Calculated properties

Q: What does HSE06-D3(BJ)//r2SCAN+rVV10 give for the reaction AsH3(g) → AsH2* + H* (dissociative adsorption) at the two atoms of one dimer (bare As and bare As) on clean GaAs(001)-β2(2×4) (the dimer is a top one, 2.55 nm² cell) (remark: r2SCAN+rVV10 missed its lab check on barriers; a higher saddle may lie on the way)?
A: The transition-state energy (relative to the separated reactants) is 1.61 eV and the reverse barrier is 0.45 eV.

Task: estimate the r2SCAN-D4/SMD//B3LYP-D4 result for the aqueous cleavage of the Ge-Ge bond of GeH2(GeH3)-GeH3 (a cluster model of germanium) by HF with HCl (microsolvated by 3 additional H2O, c(preassociated etchant) = 1 mol/L, direct path without an adduct) (remark: this method missed its lab check; ωB97M-V's barriers for Ge and SiGe are far above those from measured etch rates).
Answer: Gibbs energy barrier at 25 °C (largest rise from the reactants or any minimum reached first) 153.8 kJ/mol and log10 of the Eyring rate per bond in s⁻¹ (25 °C, 1 mol/L of preassociated etchant) -14.1

Task: estimate the HSE06-D3(BJ)//r2SCAN+rVV10 result for the reaction [C2H5O]* + Hf(OtBu)4 → OtBu* + [C2H5O]Hf(OtBu)3 (Hf(OtBu)4 = tetrakis(tert-butoxo)hafnium) at a full inhibitor layer of ethanol (bound by EtOH + OH* → C2H5O* + H2O; 5.9 per nm²) on amorphous HfO2 with 6.7 OH per nm² (1.19 nm² cell) (remark: not checked against measurements; from a constrained structure, not a true saddle; one patch of a glass that a learned potential made; the constraint may raise the top).
Answer: transition-state energy (relative to the separated reactants) 2.07 eV

Task: estimate the B3LYP-D4/C-PCM result for the second transition state in the aqueous cleavage of the Ge-Ge bond of Ge(OH)3-GeH3 (a cluster model of germanium) by HF (3 further explicit waters, etchant at 1 mol/L, associative path; at this point: Ge-Ge breaks).
Answer: Ge-Ge distance (bond to the leaving group) 3.559 Å and magnitude of the imaginary frequency 66 cm-1